DFT results

a-(HfO2)0.882(TiO2)0.092(Al2O3)0.026 by r²SCAN (remark: a learned potential made the glass) -> total dielectric constant (electronic + ionic) 20.2
a-(Al2O3)0.622(TiO2)0.218(Ta2O5)0.059(ZrO2)0.101 by r2SCAN with HSE06's shift (remark: a learned potential made the glass) -> calculated optical band gap E_g from the Tauc plot 4.40 eV, refractive index at 633 nm 1.861
amorphous Sb50Te50 by r2SCAN+rVV10 (remark: a learned potential made the glass) -> density 5.914 g cm⁻³, Young's modulus E 20.7 GPa, mean coordination number (MCN) 2.69, mean bond length ⟨d⟩ 2.900 Å, formation energy per atom 0.0294 eV/atom
a-Ga8Ge30Se44S18 (at.%) by a learned potential -> density 4.043 g cm⁻³, number density of atoms 35.86 atoms/nm³, average CN 2.818
a-Ga12As33Te24Se31 (at.%) by r2SCAN+rVV10 (remark: a learned potential made the glass) -> density 4.932 g cm⁻³, Young's modulus E 21.4 GPa, mean coordination number (MCN) 2.69, mean bond length ⟨d⟩ 2.519 Å, formation energy per atom -0.115 eV/atom
amorphous Si47B35Ge18 oxide by r2SCAN with HSE06's shift (remark: a learned potential made the glass) -> calculated optical band gap E_g from the Tauc plot 6.50 eV, refractive index at 633 nm 1.481
a-Ge40Te37Se23 (at.%) by r2SCAN with HSE06's shift (remark: a learned potential made the glass) -> refractive index at 1550 nm 4.023
a-Ge18Si15As16Te41.8Se9.2 (at.%) by r2SCAN+D3 (remark: a learned potential made the glass) -> calculated energy gap excluding band tails 1.21 eV
Fe51Ni18Nb11B20 metallic glass (at.%) by r²SCAN (remark: a learned potential made the glass) -> density 7.722 g cm⁻³, mean coordination number (MCN) 12.1, mean bond length ⟨d⟩ 2.509 Å, formation energy per atom -0.0129 eV/atom
amorphous Ga30Zn29Hf24Si17 oxide by r2SCAN with HSE06's shift (remark: a learned potential made the glass) -> calculated optical band gap E_g from the Tauc plot 4.27 eV, refractive index at 633 nm 1.881
amorphous Al80Mg20 oxide by r²SCAN (remark: a learned potential made the glass) -> total dielectric constant (electronic + ionic) 8.56
amorphous Sb38As24Se33S5 by r²SCAN (remark: a learned potential made the glass) -> total dielectric constant (electronic + ionic) 24.4
a-SnO2–In2O3–ZnO (66.3 mol% SnO2, 22.7 mol% In2O3, 11 mol% ZnO) by r2SCAN+rVV10 (remark: a learned potential made the glass) -> density 6.621 g cm⁻³, Young's modulus E 115 GPa, average cation coordination number 5.64, mean bond length ⟨d⟩ 2.098 Å, formation energy per atom -1.75 eV/atom
amorphous Si75Al17Zr8 oxide by r2SCAN with HSE06's shift (remark: a learned potential made the glass) -> calculated optical band gap E_g from the Tauc plot 6.22 eV, refractive index at 633 nm 1.543
a-Si0.81B0.19O0.45N0.97 by r2SCAN+rVV10 (remark: a learned potential made the glass) -> density 2.700 g cm⁻³, Young's modulus E 169 GPa, average cation coordination number 3.79, mean bond length ⟨d⟩ 1.672 Å, formation energy per atom -1.52 eV/atom
a-(Nb2O5)0.6(GeO2)0.4 by r2SCAN+rVV10 (remark: a learned potential made the glass) -> density 4.032 g cm⁻³, Young's modulus E 60.0 GPa, average cation coordination number 5.17, mean bond length ⟨d⟩ 1.910 Å, formation energy per atom -2.58 eV/atom
a-(HfO2)0.561(Ta2O5)0.223(Y2O3)0.216 by r2SCAN with HSE06's shift (remark: a learned potential made the glass) -> calculated optical band gap E_g from the Tauc plot 5.00 eV, refractive index at 633 nm 2.073
a-(ZnO)0.385(SnO2)0.373(In2O3)0.18(Ga2O3)0.062 by r2SCAN+rVV10 (remark: a learned potential made the glass) -> density 6.387 g cm⁻³, Young's modulus E 112 GPa, average cation coordination number 5.29, mean bond length ⟨d⟩ 2.068 Å, formation energy per atom -1.74 eV/atom
a-(HfO2)0.83(Sc2O3)0.17 by r2SCAN with HSE06's shift (remark: a learned potential made the glass) -> calculated optical band gap E_g from the Tauc plot 5.50 eV, refractive index at 633 nm 2.115
a-(La2O3)0.626(ZrO2)0.374 by r²SCAN (remark: a learned potential made the glass) -> total dielectric constant (electronic + ionic) 25.2
a-(Bi2O3)0.143(HfO2)0.069(ZrO2)0.057(TeO2)0.731 by r2SCAN+rVV10 (remark: a learned potential made the glass) -> density 6.322 g cm⁻³, Young's modulus E 42.7 GPa, average cation coordination number 4.72, mean bond length ⟨d⟩ 2.096 Å, formation energy per atom -1.46 eV/atom
a-(HfO2)0.663(SiO2)0.301(Al2O3)0.036 by r²SCAN (remark: a learned potential made the glass) -> total dielectric constant (electronic + ionic) 13.2
amorphous Al78Mg15Hf7 oxynitride with 28% N by r2SCAN+rVV10 (remark: a learned potential made the glass) -> density 3.659 g cm⁻³, Young's modulus E 162 GPa, average cation coordination number 4.42, mean bond length ⟨d⟩ 1.890 Å, formation energy per atom -2.64 eV/atom
amorphous Si56Y26Al18 oxynitride with 19% N by r²SCAN (remark: a learned potential made the glass) -> formation energy per atom -2.792 eV/atom